Q: What does r2SCAN meta-GGA give for tetragonal Li4MgPt2In intermetallic in P-4m2?
A: The N(EF) including spin-orbit coupling is 0.30 per eV per atom.

Q: What does r2SCAN meta-GGA give for tetragonal CrPt9Al2 intermetallic in P4/mmm?
A: The N(EF) including spin-orbit coupling is 0.86 per eV per atom and the cohesive energy per atom with spin-orbit coupling (SOC) is 5.31 eV atom⁻¹.

Q: What does r2SCAN meta-GGA give for Zr2Rh3Au in P-3m1?
A: The N(EF) including spin-orbit coupling is 0.30 per eV per atom.

Task: estimate the r2SCAN meta-GGA result for monoclinic AuIn2 intermetallic in C2/m.
Answer: N(EF) including spin-orbit coupling 0.31 per eV per atom